DFT results

1. c-Si, Pt–S complex (Pt_Si–S_Si), charge -1, spin 1/2, about Cs symmetry, nucleus: Pt with 4 Si at 2.35 to 2.79 Å and 1 S at 2.40 Å, part of the defect and with the most spin: HSE (remark: transition-metal guests' couplings missed their lab check; this charge is never the stable one; the orbital term is left out, and may be large) axial ¹⁹⁵Pt hyperfine coupling b (A∥ = a + 2b) 267 MHz
2. diamond-cubic Ge, substitutional Pt, at the measured lattice, charge +1, spin 1/2, about C3v symmetry, nucleus: Pt with 4 Ge at 2.41 Å, part of the defect and with the most spin: DD-PBE0 on HSE06 geometries (remark: transition-metal guests' couplings missed their lab check; sensitive to the k-mesh; rough, as it's sensitive to the k-mesh; the orbital term is left out, and may be large) axial ¹⁹⁵Pt hyperfine coupling b (A∥ = a + 2b) 219 MHz